Computed values

MS2 predicts that ZrSnPtSe6 in R3 (remark: doubtful: it includes the strain energy of another functional's geometry) has an E$_{form}$ of -0.67 eV/atom. DFT (PBEsol) gives O4 S1 Zn1 in F$\bar{4}$3m, cubic an E$_{form}$ of -1.43 eV/atom. Experiment gives O4 S1 Zn1 (Pnma) a formation enthalpy of -234.55 kcal/mol (298 K). DFT (PBEsol) gives Bi3 Ge4 Sb1 Te10 in Pm, monoclinic (remark: doubtful) an E$_{form}$ of -0.09 eV/atom. r2SCAN+rVV10 gives Mo1 Se4 Sn1 in P2/m, monoclinic (remark: doubtful: it includes the strain energy of another functional's geometry) an E$_{form}$ of -0.38 eV/atom. DFT (PBEsol) predicts that Ba2 Nb1 O6 Ti1 in P4/mmm, tetragonal has an E$_{form}$ of -3.11 eV/atom. MACE-MPA-0 (machine-learned potential) gives Ni1 Pd1 in P4/mmm, tetragonal (P4/mmm atomic arrangement with 22% mixed pairs) an E$_{form}$ of 0.02 eV/atom. DFT (PBE) predicts that LiSiNO in Pca21 (remark: doubtful: it includes the strain energy of another functional's geometry) has an E$_{form}$ of -1.79 eV/atom. DFT (LDA) predicts that Mo1 O6 W1 in Pmm2, orthorhombic (remark: doubtful: it includes the strain energy of another functional's geometry) has an E$_{form}$ of -2.37 eV/atom.